[DFT (PBEsol)] Ti₂SiGe [C2/m], (100) surface, 4.4 Å film: calculated E_gap = 0.00 eV
[MACE-MPA-0 (machine-learned potential)] In5P4As [R3m]: elastic stiffness constant C44 = 23.09 GPa, polycrystalline Poisson's ratio ν (Hill average) = 0.321, Vickers hardness (empirical model) = 4.027 GPa, polycrystalline P-wave velocity = 4.630 km s⁻¹, transverse sound velocity vt of the polycrystalline aggregate = 2.380 km s⁻¹, θD^el = 263.7 K